{"compound": "Ag–MgS–InP(110) heterostructure with 2 atomic planes of MgS", "method": "PBEsol", "interfacial separation energy [J m-2]": 1.15, "pinning parameter S": 0.48}
{"compound": "TiN/HfO2 (1.9 nm)/SiO2 (0.7 nm) gate stack with 2 N in the oxygen plane and 2 Al plus 2 Ga in the contact plane", "method": "PBEsol", "interfacial separation energy [J m-2]": 5.22}
{"compound": "Ag/AlAs(3 ML)/Ge(110)", "method": "PBEsol", "interfacial separation energy [J m-2]": 1.84}
{"compound": "NiSi2-contacted silicon with a type-B interface and 1/3 P occupancy of plane 0 at a doping level of 3×10²⁰/cm³", "method": "PBEsol", "interfacial separation energy [J m-2]": 2.57, "penetration of E_F into the bands of the slab [eV]": 0.00}
{"compound": "Pt-first type-A CoSi2 contact to 3 × 10²⁰ cm⁻³ doped Si with 2/3 monolayer of Al in atomic plane 0", "method": "PBE", "interfacial separation energy [J m-2]": 2.35, "penetration of E_F into the bands of the slab [eV]": 0.00, "decimal logarithm of the specific contact resistivity ρ_c on the p-doped semiconductor [Ω cm²]": -9.13}
{"compound": "WC/HfO2(1.4 nm)/SiO2(0.7 nm) MOS structure whose oxygen plane contains 3 N", "method": "PBEsol", "interfacial separation energy [J m-2]": 6.99}
{"compound": "TiC on 1.8 nm HfO2 and 0.4 nm SiO2, oxygen plane with 2 N, contact plane with 4 Hf", "method": "PBE", "interfacial separation energy [J m-2]": 6.53}
{"compound": "TaC/HfO2(1.2 nm)/SiO2(0.4 nm) MOS structure whose oxygen plane contains 3 C", "method": "PBEsol", "interfacial separation energy [J m-2]": 8.99}